Crystal; Space group; System; Functional; Remark; Substitution energy E_sub [eV]
palladium thiophosphate (Pd3P2S8); P-3m1, no. 164; As dopant on a P site, site fraction 1/4; r2SCAN+D3(BJ); -; 1.15
ordered CdSe0.5Te0.5; R3m, no. 160; Sb dopant on a Cd site (next to 3 Se and 1 Te), site fraction 1/14; PBE+D4; doubtful: it includes the strain energy of another functional's geometry; 2.23